Computed values

the transition state of the gas-phase reaction MoO2Br2 + SiH(OSiH3)3 → MoH(O)2Br + SiBr(OSiH3)3, singlet path; second reactant: a molecular model of a hydride; surface modeled: silica / ωB97X-D3(BJ) / Si···Br separation in the nascent bond: 2.63 Å / Mayer bond order of the incipient Si···Br bond: 0.46
intermediate in the aqueous cleavage of the Si-Br bond of SiH2(SiH3)-Br (a cluster model of silicon after a halogen's etch) by HF, 3 further explicit waters, etchant at 1 mol/L, associative path; at this point: adduct / B3LYP-D4/C-PCM / Si–Br distance to the leaving group: 2.848 Å / Si–F bond distance (new bond): 1.730 Å / new bond–leaving group bond angle: 179 degrees